| formula | space group | system | functional | remark | result |
|---|---|---|---|---|---|
| OH-terminated α-cristobalite SiO$_{2}$(101) bearing 4.9 single Si–OH groups per square nanometer | - | N atom (in H5N2Si; bonded to 2 H and N; accepting an H bond from O, donating an H bond to O) of the adsorbed product of the step O-SiH3* + N2H4 → O-SiH2(NHNH2)* + H2 (earlier: SiH3(NiPr2) binds at O-H and loses NiPr2 as HNiPr2), surface coverage 0.61 nm⁻² | r2SCAN ΔSCF on r2SCAN+rVV10 geometries | not checked against measurements; the product may have lower forms | ΔBE(N 1s) vs. N bonded to 2 H and N in N$_{2}$H$_{4}$(g) 0.32 eV; initial-state N 1s binding energy shift with respect to N bound to 2 H and another N in gaseous N$_{2}$H$_{4}$ 1.55 eV; N 1s final-state shift vs. N with 2 H and one N as nearest neighbors in N$_{2}$H$_{4}$ vapor -1.23 eV |
| amorphous In-Ga mixed oxide with a molar In-to-Ga ratio of 1:1 | - | O atom (bonded to 1 In and 2 Ga; 3.36 Å from the defect) at an O vacancy holding one H (charge +1; as H on metal; the missing O was bonded to 3 In and 1 Ga; nearest metals In at 2.5 Å, In at 2.5 Å, In at 2.7 Å, Ga at 2.7 Å and In at 3.0 Å) | LAK on r2SCAN geometries | such values missed their lab check; a learned potential made the glass; includes a lasting rearrangement of the glass | ¹⁷O quadrupolar coupling constant C_Q 4.37 MHz |
| aqueous conversion of [Cu(C4H2O4)(H2O)2]⁻ (T-shaped, singlet, ligand bound by 1 carboxyl O) to [Cu(C4H3O4)(OH)]⁻ (linear, singlet, ligand bound by 1 carboxyl O, protonated at carboxyl O) | - | balanced by liquid water; ligand, in any protonation state: maleate | ωB97M-V/SMD//B3LYP-D4 with no outer waters | not checked against measurements | standard ΔG at 25 °C 1.0 kJ mol⁻¹ |
| gas-phase ligand exchange Ru(EtCp)(dmpd) + AlCl3 → Ru(dmpd)Cl + Al(EtCp)Cl2 | - | dmpd: 2,4-dimethylpentadienyl | PW6B95-D3(BJ)//ωB97X-D3(BJ) | not checked against measurements | ΔH of reaction at 298 K 183.0 kJ mol⁻¹ |
| clean copper (111) surface | - | reaction F* + BF2* → BF3 (ligand's removal by a reducing agent's fragment; following BF3 → BF2* + F*; the grafted B is bonded to two Cu of the surface), surface cell area 0.88 nm² | rev-vdW-DF2//r2SCAN+rVV10 | not checked against measurements | energy change of reaction, final state = separated products -1.20 eV; ΔE$_{rxn}$ (adsorbed products, before desorption) -1.36 eV; desorption energy of the gaseous product 0.16 eV |
| beta-Ga2O3 | C2/m | F on O's site next to a vacancy of Ga, on the Ga site with 4 O neighbours at a mean 1.84 Å and the O site with 3 Ga neighbours at a mean 1.91 Å, net spin 1 μB at charge -1 and 0 μB at charge -2, in a metastable form at charge -1 | r2SCAN meta-GGA | such values missed their lab check | ħΩ (charge -1, -1/-2 configuration coordinate) 30 meV; energy released on relaxing charge state -2 from the equilibrium geometry of charge state -1 to its own 1.04 eV; Huang–Rhys factor for lattice relaxation after the charge-state change -1 → -2, evaluated in charge state -2 22; ħΩ (charge -2, -1/-2 configuration coordinate) 40 meV; FWHM at 0 K of the luminescence from electron capture by a centre of charge -1 0.57 eV |
| N diffusion along the coincidence interface of Ir(111) with Ta-terminated WC-type TaN(0001) | - | matched at 16:13 surface cells, rotated by 13.9°, TaN strained by 2.7% and 2.7% | r2SCAN meta-GGA | this method missed its lab check; an idealized interface | N interstitial migration barrier along [-101] 1.86 eV; N interstitial migration barrier along [1-21] 1.86 eV |
| α-Al$_{2}$O$_{3}$ | R-3c, No. 167 | Ru$_{\mathrm{i}}$ defect, charge +1, spin 1/2, about Ci symmetry, nucleus: O with 4 Al at 1.86 to 2.06 Å and 1 Ru at 2.23 Å, 2.23 Å from the atom with the most spin, mean of 2 alike | PBEsol on HSE06 geometries | the sign means little, as η is near 1 | ¹⁷O nuclear quadrupole coupling e²Qq/h 1.39 MHz |